Computed values

At the r²SCAN level, Sc2Ir [I4/mmm, tetragonal] (remark: doubtful) shows an e-ph coupling constant of 0.417.